Q: What does PBE give for the (101) surface of beta-MoGe2 (space group I4/mmm) (12.4 Å film)?
A: The surface energy per unit area is 1.52 J/m².

Task: estimate the r2SCAN result for wurtzite AlSb(112̄0) surface (slab thickness = 13.1 Å) (remark: doubtful: it includes the strain energy of another functional's geometry).
Answer: surface energy per unit area 0.59 J/m²